First-principles data

NbPd [P4/mmm] | r2SCAN+D3(BJ)-ATM+SOC | density of states within about 0.4 eV of the Fermi level: 0.726 states/eV per atom
LaPtSn intermetallic [No. 187], (11-20) plane strained biaxially by -3.6%, remaining dimensions unchanged | DFT-HSE06 | density of states within about 0.2 eV of the Fermi level: 0.310 states/eV per atom | mean Fermi velocity: 6.198 10⁵ m/s | energy relative to the unstrained cell: 40.45 meV/atom | mean in-plane stress, positive in tension: -8.070 GPa
titanium tungsten carbide (Ti$_{2}$W$_{3}$C$_{5}$) [No. 38] | MACE-MPA-0 (machine-learned potential) | volume: 10.5 Å³/atom
Sc$_{2}$S$_{2}$Se [No. 71] | PET-MAD-S 1.6 (machine-learned potential) (remark: without LO-TO splitting) | top optical phonon: 320 cm-1